KFeBP2O9H (P2_1/c, no. 14) / r2SCAN+U / B 2p electron count per atom (filled states) 1.1 / B 2p-band center vs. VBM (occupied states) -6.58 eV / P 3p electron count per atom (filled states) 1.1 / P 3p-band center vs. VBM (occupied states) -5.23 eV / O 2p electron count per atom (filled states) 5.0 / O 2p-band center vs. VBM (occupied states) -2.99 eV